Formula & Case & Method & Average nearest-neighbor distance ⟨d$_{NN}$⟩ [Å] & Thickness d from the bottommost to the topmost atom [Å] & Substituent–host nearest-neighbor distance in the film [Å] \\
\hline
IrTaTi$_{2}$ & film with its surfaces parallel to the (110) planes, ~9 Å thick, outermost Ir replaced by Ni & DFT (PBEsol) & 2.574 & 6.525 & 2.460 \\